Computed values

beta-Ga2O3 (space group C2/m), interstitial C, net spin 1 μB at charge +1 and 0 μB at charge 0, in a metastable form at charge +1 by DD-r2SCAN (remark: one charge is never the lowest (negative U); the host also self-traps holes; such values missed their lab check) => vertical optical emission energy, defect to valence band, charge 0 before capture 2.29 eV, E_opt (vertical), hole photoionization to the valence band from charge +1 4.99 eV
α-quartz SiO2 (space group P3221), Ir on Si's site, net spin 2 μB at charge +1 and 3 μB at charge 0, in a metastable form at charge +1 by DFT-HSE06 (remark: such energies were too low in their lab check) => vertical PL energy, conduction band electron captured by the defect at q = +1 4.79 eV, vertical optical ionization energy, electron to the conduction band, initial charge state 0 7.22 eV, vertical optical emission energy, defect to valence band, charge 0 before capture 0.60 eV, E_opt (vertical), hole photoionization to the valence band from charge +1 3.03 eV
monoclinic HfO2, Ir incorporated on the Hf sublattice (Ir_{Hf}), μ_tot(q = +2) = 3 μB, μ_tot(q = +1) = 2 μB, q = +1 in a metastable atomic configuration by HISS (remark: the spin is unsure; such values missed their lab check) => vertical PL energy, conduction band electron captured by the defect at q = +2 4.51 eV, vertical optical ionization energy, electron to the conduction band, initial charge state +1 6.32 eV
GaN, P incorporated on the N sublattice (P_{N}), net magnetization 1 μB (q = +1), 0 μB (q = 0) by HISS (remark: such values missed their lab check) => vertical PL energy, conduction band electron captured by the defect at q = +1 3.14 eV, E_opt (vertical), hole photoionization to the valence band from charge +1 0.92 eV